Simulation summary

Fe₅Co₆Al (space group No. 71) by PET-OMat-S (machine-learned potential) => lowest optical phonon frequency at Γ (imaginary shown as negative) 122.4 1/cm
Ga7Al3 (space group C2/m) by DFT-PBEsol => lowest optical phonon frequency at Γ (imaginary shown as negative) 51.50 1/cm
Mg₂YAu₂ (space group No. 139) by PET-OMat-S (machine-learned potential) => lowest optical phonon frequency at Γ (imaginary shown as negative) 61.93 1/cm
HgTeCl (space group No. 2) by PET-OMAD-S+D3(BJ) (machine-learned potential) => lowest optical phonon frequency at Γ (imaginary shown as negative) 37.60 1/cm
ZrTi2Te4 (space group C2/m) by PET-MAD-S 1.6 (machine-learned potential) => lowest optical phonon frequency at Γ (imaginary shown as negative) 67.80 1/cm
Ni₃AgAl₄ (space group No. 160) by SevenNet-0 (machine-learned potential) => lowest optical phonon frequency at Γ (imaginary shown as negative) 43.16 1/cm
Mg₅Zn₄Al₄ (space group No. 87) by PET-OMAD-S (machine-learned potential) => lowest optical phonon frequency at Γ (imaginary shown as negative) 79.90 1/cm
MnFe₃Co₂ (space group No. 65) by MEAM (force field) => lowest optical phonon frequency at Γ (imaginary shown as negative) 96.13 1/cm
MgIn₈ (space group No. 139) by DFT-HSE06 => lowest optical phonon frequency at Γ (imaginary shown as negative) 30.33 1/cm
Ba₂Rh₂Zn (space group No. 166) by MACE-MPA-0 (machine-learned potential) => lowest optical phonon frequency at Γ (imaginary shown as negative) 32.74 1/cm
AuGeP₂ (space group No. 122) by PET-OMat-S (machine-learned potential) => lowest optical phonon frequency at Γ (imaginary shown as negative) 58.63 1/cm
ZrCo₂As₂ (space group No. 129) by DFT-PBEsol => lowest optical phonon frequency at Γ (imaginary shown as negative) 85.25 1/cm